Q: What does DFT-PBEsol give for neutral Pt on the B site (PtB) in B2 Ca1 Pt8 Sr1 (space group P-31m, trigonal) (periodic cell with 36 atoms)?
A: The density of states within about 0.4 eV of the Fermi level is 0.524 states/eV per atom.

Task: estimate the DFT-r2SCAN result for a neutral In-on-Al antisite (site 3 of 3) in InAl5 (space group P4/mmm) (54-atom cell) (remark: doubtful).
Answer: density of states within about 0.4 eV of the Fermi level 0.369 states/eV per atom